{"formula": "Ti5Te4", "sg": "I4/m", "case": "(101) surface, 3.4 Å film", "xc": "DFT (PBEsol)", "surface energy [J/m²]": 1.20}
{"formula": "BaLa2Se3", "sg": "P-3m1", "case": "neutral La-on-Ba antisite, 24-atom cell", "xc": "SG4", "density of states within about 0.4 eV of the Fermi level [states/eV per atom]": 0.515}
{"formula": "Cs2ThCl6", "sg": "Fm-3m", "xc": "DFT (r2SCAN)", "lattice constant a [Å]": 10.83}
{"formula": "CrV2S4Se2", "sg": "P3m1, trigonal", "case": "Se-site Br (Br_Se) (site 2 of 2), 1 in 8", "xc": "r2SCAN+rVV10", "remark": "doubtful: the cells may be in different spin or electronic states, so their differences needn't come from the stated change", "substitution energy [eV]": -0.58}
{"formula": "Ga2BiSbS4", "sg": "P2/m", "xc": "DFT (r2SCAN)", "density [g/cm³]": 5.418, "mean distance to the nearest neighbour [Å]": 2.820, "mean distance from Bi to its 6 nearest neighbours [Å]": 2.846, "mean distance from Sb to its 6 nearest neighbours [Å]": 2.800}
{"formula": "V3Mg2O8", "sg": "C2/m, monoclinic", "xc": "DFT (PBEsol)", "volume [Å³ per atom]": 10.2}
{"formula": "chalcopyrite copper gallium sulfide", "sg": "I-42d, tetragonal", "case": "S-site Sb (SbS), 1 in 16", "xc": "DFT (PBEsol)", "remark": "doubtful", "net spin moment of the cell [μB]": 0.102, "largest spin moment on one atom [μB]": 0.018}
{"formula": "Al2Au8Mg", "sg": "P-1, triclinic", "case": "Al-site Hg (HgAl), 1 in 6", "xc": "TM", "density of states within about 0.4 eV of the Fermi level [states/eV per atom]": 0.256}